DFT results

LAK predicts that the (0001) face of AgSnCl3 (space group R-3) (12.0 Å thick layer) has a calculated energy band gap of 3.4 eV. HSE03 gives the (100) face of RaMnSbF (space group P4/nmm) (9.0 Å thick layer) (remark: not the ground state) a calculated energy band gap of 0.0 eV. DFT-HSE06 gives TaNb5Co4Cu2 (space group I4/mmm) a calculated energy band gap of 0.0 eV. DFT-r2SCAN predicts that the (10-10) surface of CdO (space group P63/m) (19.7 Å film) has a calculated energy band gap of 0.6 eV. In the lab, bulk CdO (Fm-3m) shows an optical gap of 2.5 eV (direct). evGW0@r²SCAN predicts that Mg3Cd2HgTe6 (space group Cm) has a calculated energy band gap of 2.1 eV. r²SCAN+D4 predicts that the (110) face of LiHTe (space group Pmc21) (11.2 Å thick layer) has a calculated energy band gap of 2.6 eV. DFT-PBEsol gives a film, in (10-11) orientation, of Fe3SnGe (slab thickness of about 8 Å, surface indexed in the ordered cell) a calculated energy band gap of 0.0 eV. r²SCAN0 predicts that In3TaO4 (space group Imm2) has a calculated energy band gap of 2.7 eV. DFT-HSE06 gives the (0001) face of Ni3Ge2 (space group R-3m) (12.2 Å thick layer) a calculated energy band gap of 0.0 eV. DFT-HSE06 predicts that the (010) face of Ag2HgSnS3Te (space group Cm) (4.1 Å thick layer) has a calculated energy band gap of 1.8 eV. DFT-r2SCAN gives the (100) surface of V2TiMoO8 (space group Cmm2) (9.7 Å film) a calculated energy band gap of 0.0 eV. DFT-r2SCAN gives the (001) face of TlO4Br (space group Pnma) (11.4 Å thick layer) a calculated energy band gap of 3.7 eV. DFT-HSE06 gives the (11-20) face of K4BeP2 (space group R-3m) (11.0 Å thick layer) a calculated energy band gap of 1.1 eV. DFT-HSE06 predicts that the (101) face of Sc5Zn4Al (space group P4/mmm) (6.5 Å thick layer) has a calculated energy band gap of 0.0 eV. DFT-PBEsol gives the (001) face of Sc2TiMnSi2 (space group P-4m2) (7.0 Å thick layer) a calculated energy band gap of 0.0 eV. BLYP gives the (010) surface of MgCd2SSe2 (space group Immm) (11.0 Å film) a calculated energy band gap of 0.6 eV.